[r2SCAN meta-GGA] Pd9HfY2 (space group P4/mmm): plasma frequency ω_p = 4.01 eV, root-mean-square Fermi velocity = 6.53 ×10⁵ m/s, resistivity–mean free path product (ρλ) = 21.5 ×10⁻¹⁶ Ω m², plasma frequency along the direction where it is lowest = 4.00 eV, largest intraband plasma frequency = 4.02 eV, resistivity–mean free path product along the best axis = 20.4 ×10⁻¹⁶ Ω m²
[r2SCAN meta-GGA] antiperovskite ZnNi3C: plasma frequency ω_p = 3.72 eV, root-mean-square Fermi velocity = 2.54 ×10⁵ m/s, resistivity–mean free path product (ρλ) = 10.6 ×10⁻¹⁶ Ω m²